CaMgSn2P4O16 (space group C2/m) by PBEsol+D3(BJ) (remark: doubtful: it includes the strain energy of another functional's geometry) → energy of mixing ΔE<sub>mix</sub> (reference states: CaSnP<sub>2</sub>O<sub>8</sub> and MgSnP<sub>2</sub>O<sub>8</sub>, both in space group C2/m) 18.21 meV per atom